r²SCAN+D3(BJ) gives a nanosheet of ZrSnTe4 [P2/m] (thickness 1 layer) a workfunction of 5.43 eV.